1. aqueous cleavage of the Si-H bond of Si(SiH3)(CH3)(OH)-H (a cluster model of silicon with carbon) by water, 3 additional explicit water molecules, pure water, associative pathway, not the lowest one found: ωB97M-V/C-PCM//B3LYP-D4 (remark: this method missed its lab check) overall free-energy barrier ΔG‡ (25 °C, largest climb from the reactants or any earlier minimum) 135.3 kJ/mol
2. formation of the Mg(NH2)⁺/H⁻ ion pair in electron collisions with free MgH(NH2) molecules: ωB97M-V//ωB97X-D3(BJ) (remark: not checked against measurements) thermochemical threshold at 0 K 9.33 eV
3. cubic elemental silicon (space group Fd-3m), under uniaxial strain perpendicular to (111), in-plane lattice parameters fixed: DFT-r2SCAN minimum phonon frequency over q-points commensurate with a small supercell at a tensile strain of 15% (excluding acoustic modes at Γ, imaginary given as negative) 4.27 THz
4. monoclinic Al7BN8 (space group Cm), molybdenum replacing aluminum (Mo(Al)), ordered compound, not a random alloy, Wyckoff site 4b, 4 × N at d_avg = 1.90 Å: DD-RSH-CAM (remark: less sure for a partly filled d or f shell) E(+3/+2) - E_VBM 1.98 eV, E_CBM - E(+3/+2) 3.93 eV, E(+2/+1) - E_VBM 2.62 eV, E_CBM - E(+2/+1) 3.29 eV, E(+1/0) - E_VBM 3.88 eV, E_CBM - E(+1/0) 2.03 eV